Calculated properties

The Sc_Al–V_Al complex in w-AlN (charge 0, spin 3/2, about Cs symmetry, nucleus: Al with 4 N at 1.88 to 1.89 Å, 1.89 Å from the atom with the most spin, mean of 2 alike) was studied in PBEsol on HSE06 geometries, where its ²⁷Al quadrupolar coupling constant equals 2.88 MHz and its net spin within the atom's Voronoi cell equals 0.006 electrons.